Calculated properties

rev-vdW-DF2 gives an antiparallel bilayer of GaSe-type AlSe on GaSe midway between AbbA BaaB and AbbA CbbC stacking (bottom-up stacking notation, uppercase anions, strained into a commensurate 1×1 cell) (remark: not checked against measurements; sensitive to the choice of valence shells) a ΔE w.r.t. AbbA BaaB stacking of 12.80 meV per unit cell and a van der Waals gap (distance between facing atomic planes) of 3.365 angstrom. RPBE on rescaled r2SCAN geometries gives C at a vacancy trap on the Nb sublattice of niobium disilicide (P6_222) (C coordinated by 4 Si) (remark: not checked against measurements) a binding energy Eb between the vacancy and the C interstitial (zero-point vibrations omitted, positive if binding is favourable) of 0.93 eV and a C–vacancy binding energy (relative to interstitial C, positive for attraction, with r2SCAN ZPE correction) of 0.92 eV. rev-vdW-DF2//r2SCAN+rVV10 predicts that the reaction Cl(g) → Cl(surface) on initially bare ZrN(100), after adsorbing 4.8 Cl per nm² (0.84 nm² cell) (remark: not checked against measurements) has a mean reaction energy between zero coverage and this coverage of -4.35 eV. rev-vdW-DF2 predicts that the band of the O-H stretch of hydrogen-bonded OH bonded to Hf and Si (one mode per cell) at the reacting site after the step O-H* + HfI4 → O-HfI3* + HI on hydroxylated α-cristobalite SiO2(101) (single silanols, 4.9 OH/nm²) (1.6 nm² supercell) (remark: the product may have lower forms) has a mean internuclear distance r of the bonds taking part in the stretch of 0.992 angstrom. DFT-r2SCAN predicts that a Ga atom (bonded to 4 O; 2.51 Å from the defect) at interstitial H (charge +1; as a hydroxyl; nearest metals Ga at 2.4 Å, Ga at 2.5 Å, In at 2.5 Å, Ga at 2.6 Å and In at 2.8 Å) in amorphous InGaO_x (In/Ga = 1/2) (remark: such values missed their lab check; a learned potential made the glass) has a ⁷¹Ga quadrupole coupling constant (C_Q) of 13.2 MHz and a quadrupole asymmetry parameter η of 0.81. harmonic transition-state theory on RPBE//rev-vdW-DF2 gives the loss of one ligand from Mo(acac)2* to give Mo(acac)* + acac* on Mo(111) (acac: acetylacetonate) (remark: an earlier saddle may be higher) a log10(k1/s⁻¹), forward step, T = 200 °C of 9.1, a log10(k1/s⁻¹), forward step, T = 300 °C of 9.8, a log10(k1/s⁻¹), forward step, T = 400 °C of 10.2 and a common logarithm of the rate constant of the back reaction in s⁻¹ per site, at 300 °C and unit coverages of 8.1. binary-encounter-Bethe (BEB) theory on G0W0 levels//ωB97X-D3(BJ) gives gaseous TiCl4(thf) (name: tetrachloro(tetrahydrofuran)titanium) (remark: not checked against measurements) a total electron ionization (EI) cross-section maximum of 29.6 Å² and an electron impact energy at maximum σ_ion of 73 eV. RPBE on r2SCAN geometries gives vacancy-assisted Re migration in osmium (P6_3/mmc) (substitutional on the Os site, paired with V_Os) (remark: the same calculation in r2SCAN missed its lab check on differences between solutes) an activation energy for diffusion including vacancy formation, thermal equilibrium vacancies of 6.11 eV and a Q at fixed vacancy concentration of 3.03 eV. DFT-PBEsol gives a single Cl atom adsorbed on monolayer MoSe2 (remark: not checked against measurements) an adatom adsorption energy E_ads (gas-phase atom as zero, negative if bound) of -1.200 eV. DFT-r2SCAN predicts that O-deficient site (V_O) with added N close to the a-Al2O3/a-InGaZnO4 interface (in the amorphous Al2O3, 2.0 Å away from interface 1) (remark: one site in one model; the defect moves or rebonds away from this site; includes a wider rearrangement of the stack; an unsure charge correction; the same calculation in HSE06 missed its lab check) has a +5/+4 CTL referenced to the VBM of amorphous InGaZnO4 of 0.75 eV and a +4/-1 CTL referenced to the VBM of amorphous InGaZnO4 of 0.97 eV. ωB97X-D3(BJ) gives the transition state of the gas-phase protolysis Ru(C2H5)Cp(CO)2 + HBr → RuCpBr(CO)2 + C2H6 (reaction step 1 of 2 on the singlet potential energy surface) a magnitude of the imaginary vibrational frequency of 1211 cm⁻¹, a Ru···H separation in the additional bonding contact between the reactants of 1.99 angstrom, a Mayer bond index of the additional Ru–H bond joining the two reactants of 0.17 and a sum of Hirshfeld charges on the atoms of the first reactant of 0.38 e. DFT-PBEsol predicts that Zn-doped rock-salt MgO (8 Zn replacing Mg in 16 formula units) (single SQS, zero stress, space group P1) (remark: not checked against measurements) has a minimum Γ-point optical phonon wavenumber (32-atom cell, without LO/TO splitting) of 134 cm⁻¹ and a maximum optical phonon frequency at Γ (32-atom cell, LO–TO splitting neglected) of 541 cm⁻¹.